First-principles data

[GGA-PBEsol] Sn3GeO8 [Cmmm], neutral Sn vacancy (site 2 of 2), 24-atom cell: total magnetic moment per cell = 3.998 μ_B, maximum site-projected spin moment = 0.341 μ_B
[HSE] triclinic As5In6P [P1, triclinic], neutral point defect v_As (site 2 of 5), 24 atoms/cell (remark: doubtful): total magnetic moment per cell = 0.000 μ_B, maximum site-projected spin moment = 0.000 μ_B
[GGA-PBE] monoclinic Al2InN3 [Cm, monoclinic], neutral point defect v_N (site 5 of 6), 36 atoms/cell (remark: doubtful): total magnetic moment per cell = 0.225 μ_B, maximum site-projected spin moment = 0.005 μ_B
[RPBE+U] monoclinic HfO4Si [P2_1, monoclinic], point defect Fe_Si (site 1 of 2), 1 out of 4: total magnetic moment per cell = 4 μ_B, maximum site-projected spin moment = 3.522 μ_B
[DFT-LDA] rutile F2Mg, neutral point defect H_i, 24 atoms/cell: total magnetic moment per cell = 1 μ_B, maximum site-projected spin moment = 0.330 μ_B
[GGA-PBE] cubic Fe4NbZr [F-43m, cubic], neutral point defect Nb_Fe, 24 atoms/cell (remark: doubtful): total magnetic moment per cell = 19.99 μ_B
[r²SCAN] orthorhombic GeMg4O8Si [Ima2, orthorhombic], neutral point defect v_Mg (site 3 of 4), 28 atoms/cell: total magnetic moment per cell = 2 μ_B, maximum site-projected spin moment = 0.490 μ_B
[LAK] KLiMnO2 [C2/m], Fe substituting for Mn, 1 in 6: total magnetic moment per cell = 29 μ_B, maximum site-projected spin moment = 4.332 μ_B
[revPBE+D3(BJ)] CdHgSTe [P3m1], P substituting for S (next to 1 Cd and 3 Hg), 1 in 8 (remark: doubtful): total magnetic moment per cell = 0.000 μ_B, maximum site-projected spin moment = 0.000 μ_B
[DFT-LDA] tetragonal ordered Ge0.5Si2.5N4 [I-4, tetragonal], neutral point defect v_Si (site 2 of 2), 28 atoms/cell: total magnetic moment per cell = 4 μ_B, maximum site-projected spin moment = 0.414 μ_B
[r²SCAN] tetragonal MoNiO6Sr2, point defect N_O (4-fold site), 8.33% N doping: total magnetic moment per cell = 3.001 μ_B, maximum site-projected spin moment = 1.609 μ_B
[DFT-LDA] tetragonal O6SnSr2Zr [I4/m, tetragonal], point defect N_O (6-fold site), 16.7% N doping: total magnetic moment per cell = 1 μ_B, maximum site-projected spin moment = 0.644 μ_B
[GGA-PBEsol] dolomite C2CaMgO6 [R-3, rhombohedral], neutral point defect v_Mg, 40 atoms/cell: total magnetic moment per cell = 2 μ_B, maximum site-projected spin moment = 0.138 μ_B
[revPBE] 2H-CsF3Ni, neutral point defect v_Cs, 30 atoms/cell: total magnetic moment per cell = 13 μ_B, maximum site-projected spin moment = 1.735 μ_B
[r²SCAN] O2Ti(B) [C2/m, monoclinic], point defect N_O (site 3 of 4), 3.12% N doping: total magnetic moment per cell = 1 μ_B, maximum site-projected spin moment = 0.585 μ_B
[optB86b-vdW] In3GaSe3S [P3m1], Sb substituting for S, under -3% of biaxial strain in the (0001) plane (on the ordered crystal's own axes), 1 in 4 (remark: doubtful): total magnetic moment per cell = 0.334 μ_B, maximum site-projected spin moment = 0.028 μ_B
[GGA-PBE] rhombohedral As2Br3Cu6P3 [R3, rhombohedral], point defect Si_As (site 1 of 2), 1 out of 4 (remark: doubtful: the moment doesn't fit the electron count, so bands are partly filled on this k-mesh): total magnetic moment per cell = 0.899 μ_B, maximum site-projected spin moment = 0.069 μ_B
[DFT-LDA] monoclinic ordered In0.2Al0.8P [Cm, monoclinic], neutral point defect v_Al (site 1 of 4), 30 atoms/cell (remark: doubtful: the moment doesn't fit the electron count, so bands are partly filled on this k-mesh): total magnetic moment per cell = 1.991 μ_B, maximum site-projected spin moment = 0.489 μ_B
[DFT-LDA] tetragonal InN3ScY [I4mm, tetragonal], point defect Si_N (next to 4 In, 1 Sc and 1 Y), 1 out of 15: total magnetic moment per cell = 0.990 μ_B, maximum site-projected spin moment = 0.524 μ_B
[GGA-PBEsol] trigonal AlIn5N6 [P3m1, trigonal], neutral point defect v_In (site 2 of 5), 36 atoms/cell: total magnetic moment per cell = 3 μ_B
[GGA-PBE] NaLiTa2O6 [R3], Sn substituting for Ta (site 2 of 2), 1 in 8 (remark: doubtful): total magnetic moment per cell = 0.992 μ_B, maximum site-projected spin moment = 0.110 μ_B
[GGA-PBEsol] Fe3Ni20B6 [Fm-3m], Pt substituting for Ni (3-fold site), 1 in 20: total magnetic moment per cell = 13 μ_B, maximum site-projected spin moment = 3.229 μ_B
[DFT-LDA] ordered AlSe0.5S0.5, point defect Cd_Al (next to 1 Al and 3 S) in a sheet, 12.5% Cd doping (remark: doubtful): total magnetic moment per cell = 0.125 μ_B, maximum site-projected spin moment = 0.034 μ_B
[PW91] BiSbTe3, Sn substituting for Sb in a sheet, 1 in 4 (remark: doubtful: the moment doesn't fit the electron count, so bands are partly filled on this k-mesh): total magnetic moment per cell = 0.772 μ_B, maximum site-projected spin moment = 0.102 μ_B
[HSE] K3ClI2 [P-3m1], Te substituting for I, 1 in 8: total magnetic moment per cell = 1 μ_B, maximum site-projected spin moment = 0.477 μ_B
[PBE+D3(BJ)] trigonal ordered W0.5Mo0.5Se2 [P-3m1, trigonal], point defect Sb_W, 1 out of 6 (remark: doubtful): total magnetic moment per cell = 0.119 μ_B, maximum site-projected spin moment = 0.040 μ_B
[GGA-PBE] 2H-CuGaO2 [P63/mmc], Zn substituting for Ga, 25% Zn: total magnetic moment per cell = 1 μ_B, maximum site-projected spin moment = 0.241 μ_B
[revPBE+D3(BJ)] cubic ordered Al0.75In0.25N [Pm-3m, cubic], point defect C_N (next to 6 Al), 12.5% C doping (remark: doubtful: the moment doesn't fit the electron count, so bands are partly filled on this k-mesh): total magnetic moment per cell = 0.701 μ_B, maximum site-projected spin moment = 0.159 μ_B
[DFT-LDA] CdSnO3 [C2/m], N substituting for O (next to 3 Cd and 1 Sn), 5.56% N: total magnetic moment per cell = 1 μ_B, maximum site-projected spin moment = 0.686 μ_B
[r²SCAN] trigonal C6PbSi5 [P3m1, trigonal], neutral point defect v_C (site 3 of 6), 36 atoms/cell (remark: doubtful: the moment doesn't fit the electron count, so bands are partly filled on this k-mesh): total magnetic moment per cell = 0.642 μ_B, maximum site-projected spin moment = 0.073 μ_B
[vdW-DF-C09] fluorite-type F2Sr, point defect Na_Sr, 1 out of 8: total magnetic moment per cell = 1 μ_B, maximum site-projected spin moment = 0.103 μ_B
[mBJ] orthorhombic GeO8Ti2V [Cmm2, orthorhombic], neutral point defect Ge_Ti (site 2 of 2), 24 atoms/cell: total magnetic moment per cell = 2 μ_B, maximum site-projected spin moment = 0.884 μ_B